Simulation summary

amorphous La20Al20O60 (at.%), interstitial carbon (C_i), mean over sites, Fermi level at the valence band's top, against graphite; r2SCAN (remark: the same calculation in HSE06 failed its lab check; a learned potential made the glass); formation energy (charge -2): 10.16 eV; formation energy (charge -3): 13.28 eV; formation energy (charge -4): 16.35 eV
amorphous AlN, Nb on Al's site, mean over sites, Fermi level at the valence band's top, against bcc Nb and fcc Al; r2SCAN (remark: the same calculation in HSE06 failed its lab check in oxides; a learned potential made the glass); formation energy (charge +2): -0.27 eV; formation energy (charge +1): 0.81 eV; formation energy (charge 0): 2.76 eV; formation energy (charge -1): 5.48 eV
amorphous TiO2, F on O's site, mean over sites, Fermi level at the valence band's top, against F2 molecules and O2 molecules; HSE06 (remark: this method failed its lab check; a learned potential made the glass); formation energy (charge +1): -4.08 eV; formation energy (charge 0): -0.49 eV
amorphous Zr33.33O66.67 (at.%), calcium substituting for zirconium (CaZr), mean over sites, Fermi level at the valence band's top, against fcc Ca and ω-Zr; r2SCAN (remark: the same calculation in HSE06 failed its lab check; a learned potential made the glass); formation energy (charge 0): 5.10 eV; formation energy (charge -1): 6.36 eV; formation energy (charge -2): 6.88 eV